{"compound": "barium magnesium tetrafluoride", "space_group": "Cmc2_1", "system": "mobile electrons", "method": "HSE06 with spin–orbit coupling", "Seebeck coefficient (1e+18 cm⁻³ doping, 600 K) [μV K⁻¹]": -502, "Seebeck coefficient (1e+19 cm⁻³ doping, 600 K) [μV K⁻¹]": -306, "Seebeck coefficient (1e+20 cm⁻³ doping, 600 K) [μV K⁻¹]": -130}
{"compound": "Ba3Sb2O", "space_group": "Pbam", "system": "holes", "method": "HSE06 with spin–orbit coupling", "Seebeck coefficient (1e+18 cm⁻³ doping, 600 K) [μV K⁻¹]": 634, "Seebeck coefficient (1e+19 cm⁻³ doping, 600 K) [μV K⁻¹]": 438, "Seebeck coefficient (1e+20 cm⁻³ doping, 600 K) [μV K⁻¹]": 246, "Seebeck coefficient (1e+21 cm⁻³ doping, 600 K) [μV K⁻¹]": 80}
{"compound": "ordered CoGa0.5Al0.5", "space_group": "Fm-3m", "method": "r2SCAN", "per-axis rms displacement of Co atoms from equilibrium at 298 K [Å]": 0.061, "per-axis rms displacement of Ga atoms from equilibrium at 298 K [Å]": 0.061, "per-axis rms displacement of Al atoms from equilibrium at 298 K [Å]": 0.064}
{"compound": "kilchoanite (tricalcium disilicate)", "method": "r2SCAN", "NLO coefficient d_powder [pm/V]": 0.21, "maximum second-order NLO coefficient d for co-polarized fundamental and SH waves [pm/V]": 0.46, "Miller δ [pm/V]": 0.036}